a free-standing (111) slab of polar orthorhombic (Pca21) HfO$_2$ with 6 cation layers (polar axis c, with 1 × (OH⁻ added on the positive face and H⁺ added on the negative face), doped with 1 Ti for Hf per 45 Å² cell, dopants in the middle layers) was studied in one-shot HSE06 on r2SCAN+rVV10 orbitals and geometries (remark: not checked against measurements; sensitive to the arrangement of H; the k-mesh can miss a band edge), where its ionisation energy of the positively polarised face equals 7.29 eV, its ionization potential of the negatively polarized surface equals 6.79 eV, its EA (positive polar face) equals 2.64 eV, its χ (P⁻ surface) equals 2.14 eV and its calculated bandgap (counting any surface states) equals 4.7 eV.
a free-standing (101) slab of polar orthorhombic (Pca21) Hf$_{0.5}$Zr$_{0.5}$O$_2$ with 8 cation layers (polarization along the c axis, alternating Hf/Zr layers, coverage of 1 NH$_3$ per 37 Å² on each surface) was studied in one-shot HSE06 on r2SCAN+rVV10 orbitals and geometries (remark: this method missed its lab check; it may have no barrier to the lower form; sensitive to the arrangement of H; only metastable; the k-mesh can miss a band edge), where its depth of the bulk valence band maximum below the vacuum level of the positive polar face equals 6.29 eV and its depth of the bulk valence band maximum below the vacuum level of the negative polar face equals 8.18 eV.